Computed values

With LDA, we obtain for ordered Ga0.5Al0.5N (R-3m) a theoretical smallest direct gap of 2.705 eV.